With TASK, we obtain for GaAu2La2(100) surface (P4/mbm) (film thickness 7.9 Å) a calculated electronic band gap of 0.00 eV.
Calculations on neutral antisite Pd on the Zn sublattice in Zn2Pd5La5 (C2/m) (36-atom simulation cell, with respect to the elemental phases) with DFT (PBEsol) yield an E_f of -0.61 eV.
With WC, we obtain for Mg2LaAs2 (P-3m1) a density of states N(E) averaged over approximately EF ± 0.4 eV of 0.364 states/eV per atom.
Calculations on a neutral P vacancy (next to 6 Hf and 3 Rh) in HfRhP (P31m) (27-atom cell) with v2-sregTM yield a density of states N(E) averaged over approximately EF ± 0.4 eV of 0.551 states/eV per atom.
Calculations on InTi2S(11-20) surface (R3m) (film thickness 6.7 Å) with DFT (PBEsol) yield a mean nearest-neighbour (NN) spacing of 2.507 Å, a z_max − z_min of the slab's atomic positions of 5.418 Å and a shortest interatomic contact of 2.347 Å.
With r2SCAN+D3(BJ)-ATM, we obtain for Bi2Ba5O2(010) surface (C2/m) (film thickness 8.3 Å) a VBM depth below vacuum of 2.33 eV.
With HSE06 hybrid DFT, we obtain for a neutral Ca interstitial in In4Ca9N (P-1) (simulation box of 28 atoms) a density of states N(E) averaged over approximately EF ± 0.4 eV of 0.578 states/eV per atom.
In experiments on La2SiO5 (P21/c), the optical gap is 4.94 eV (undoped, indirect-allowed Tauc plot, diffuse reflectance). With HSE06 hybrid DFT, we obtain for Bi substituting for Si in La2SiO5 (P21/c) (1 out of 4) a calculated largest Eg near the Fermi energy of 2.861 eV, a calculated ε(lowest unoccupied) − ε(highest occupied) of 1.885 eV, a total magnetic moment per cell of 1 Bohr magnetons and a maximum local spin moment of 0.422 Bohr magnetons.
With r2SCAN meta-GGA, we obtain for Zn2Cd2KAs3 (R-3m) an average volume per atom of 24.4 A^3/atom.
Calculations on Ni7As2Te (I4/mmm) with r2SCAN meta-GGA yield a ΔHf of -0.11 eV/atom.
With HISS, we obtain for CuPt5PdCo4Fe (Pm) (remark: doubtful: the cell isn't fully relaxed) an average volume per atom of 14.2 A^3/atom.
With PBEsol+DMFT, we obtain for FeCoScGe2(100) surface (I-4m2) (film thickness 5.8 Å) a largest long-lived d-shell local moment in the paramagnetic state of 1.764 Bohr magnetons and a maximum short-time (τ = 0) d-shell moment of 2.252 Bohr magnetons.
Calculations on In substituting for Zn (site 4 of 4) in Cd4Zn4Se7Te (Pm) (1 in 8) with HSE06 hybrid DFT (remark: doubtful) yield a calculated largest Eg near the Fermi energy of 0.909 eV, a total magnetic moment per cell of 0.000 Bohr magnetons and a maximum local spin moment of 0.000 Bohr magnetons.
Calculations on CoPTe (P21/c) with DFT (PBEsol) yield a G_VRH of 90.90 GPa, a polycrystalline Young's modulus (Hill) of 222.6 GPa, a ν_VRH of 0.224, a polycrystalline P-wave velocity of 5.929 km s⁻¹, a transverse acoustic velocity vT in polycrystalline form of 3.535 km s⁻¹ and a Debye temperature from elastic constants of 457.1 K.
With HSE06+D3(BJ), we obtain for a neutral missing Se atom (site 2 of 3) in Ga4Se3S (C2/m) (simulation box of 32 atoms) a calculated largest Eg near the Fermi energy of 0.948 eV and a calculated ε(lowest unoccupied) − ε(highest occupied) of 0.948 eV.
Calculations on GaCa2Si(010) surface (Amm2) (film thickness 8.8 Å) with DFT (PBEsol) yield a surface energy of 1.00 J m-2.
With r2SCAN+D3(BJ), we obtain for As substituting for O in RuLaBa2O6 (R-3) (1 out of 18) (remark: not the ground state) a total magnetic moment per cell of 8 Bohr magnetons and a maximum local spin moment of 1.712 Bohr magnetons.
Calculations on InScYN3 (Pmmn) with DFT (PBEsol) (remark: without LO-TO splitting) yield a highest optical phonon frequency at Γ of 588 cm^-1.
Calculations on SrCuMnGe2 (I-4m2) with PET-OMat-S (machine-learned potential) yield a G_VRH of 42.94 GPa, a polycrystalline Young's modulus (Hill) of 105.2 GPa, a second-order elastic constant C11 of 122.8 GPa, a second-order elastic constant C12 of 22.13 GPa, a second-order elastic constant C13 of 44.26 GPa and a second-order elastic constant C33 of 106.3 GPa.
Calculations on Zn2CaSb2 (P-3m1) with DFT-LDA (remark: doubtful: it includes the strain energy of another functional's geometry) yield a ΔHf of -0.45 eV/atom.
Calculations on Pd2Sc2Ge(110) surface (C2/c) (film thickness 9.5 Å) with r2SCAN meta-GGA yield a WF of 3.04 eV.
Calculations on Ni3RhSe8 (P-3m1) with DFT (PBEsol) yield a density of states N(E) averaged over approximately EF ± 0.4 eV of 0.448 states/eV per atom.
With DFT (PBEsol), we obtain for Ti substituting for W in W4BaO12 (Im-3m) (1 out of 8) (remark: doubtful) a substitution energy E_sub of -1.58 eV.
Calculations on Al11Co7Ge (P1) (pair arrangement: intermediate) with vdW-DF2 (remark: doubtful: it includes the strain energy of another functional's geometry) yield an energy change ΔE on forming the pair from isolated defects of 0.099 eV.
Calculations on GaAl3P2Sb2 (Amm2) with HSE06 hybrid DFT yield a calculated largest Eg near the Fermi energy of 1.109 eV and a calculated ε(lowest unoccupied) − ε(highest occupied) of 1.109 eV.
Calculations on a neutral H interstitial in Au2CaGe2 (I4/mmm) (25-atom simulation cell, with respect to the elemental phases) with r2SCAN+SOC (remark: doubtful: it includes the strain energy of another functional's geometry) yield an E_f of 0.58 eV.
With PBEsol+DMFT, we obtain for Au substituting for V (10-fold site) in SrV3O7 (Pmmn) (16.7% Au) a largest long-lived d-shell local moment in the paramagnetic state of 1.021 Bohr magnetons and a maximum short-time (τ = 0) d-shell moment of 1.643 Bohr magnetons.
With r2SCAN meta-GGA, we obtain for Na substituting for Pb (site 3 of 7) in Pb7SSe4Te2 (Fmm2) (1 out of 14) a cell length c of 44.42 Å, a doped-site bond distance d_avg, averaged over the 6 nearest neighbours of 3.161 Å and a ΔV_atom/V_atom of -1.115 %.
With HSE06 hybrid DFT, we obtain for Ag2BeSiTeSe3 (P1) a strong optical absorption onset E_onset at 10 μm⁻¹ of 3.165 eV, a spectral reflectance at 589 nm of 21.97 %, an index of refraction n for 589 nm light of 2.764, an imaginary part of the refractive index at 589 nm of 0.000, an index of refraction n for 193 nm light of 2.209 and an imaginary part of the refractive index at 193 nm of 1.831.
Calculations on Sn substituting for Ga (site 2 of 3) in AlGa3BAs5 (Cm) (1 out of 15) with r2SCAN+rVV10 (remark: doubtful: it includes the strain energy of another functional's geometry) yield a substitution energy E_sub of 1.69 eV.
Calculations on the (110) surface of ZnHfN2 (I-42d) (9.9 Å film) with HSE06 hybrid DFT yield a VBM depth below vacuum of 4.49 eV.
Calculations on a neutral missing Ga atom in GaYF6 (Fm-3m) (32-atom simulation cell, with respect to the elemental phases) with SevenNet-l3i5 (machine-learned potential) yield an E_f of 14.14 eV.